Formula, Space group, Case, Theory, Calculated band-gap energy [eV]
Ba3Mg2Cu2Bi4, P-3m1, -, vdW-DF3-opt2, 0.00
MnNi6In, P4/mmm, in the MnPd6In lattice, PBEsol+DMFT, 0.00
Mg2Sn2PAs3, P1, -, HSE, 1.47
HfZr3S6Se2, P3m1, -, r2SCAN0, 1.79
Ga3Al5N7As, P3m1, -, HSE, 0.00
Si3NbO8, Cmmm, -, HSE, 0.00
Sr2BiSbO4BrCl, Pm, -, HSE12s, 4.55
AuAgCl6, P312, -, HSE, 1.23
Cu3Au-type TiPt3, -, "ε_[110] = -2%, uniaxial", HSE, 0.00
LaMnSbO6, P312, at 6 GPa, HISS, 5.02
Ta2TiSi3C6, P3m1, (11-20) in-plane biaxial strain of +3%, DFT-LDA, 0.00
CsKNa2Cd4P4, I4mm, -, WC, 0.26